Computed values

Task: estimate the r²SCAN+U result for Mn2HfO6 (space group P-31m).
Answer: mass density 6.91 g/cc and energy relative to the most stable decomposition products -7 meV atom⁻¹

Q: What does r²SCAN+U give for wolframite-type NiMoO4?
A: The net magnetization is 0.0 Bohr magnetons per atom.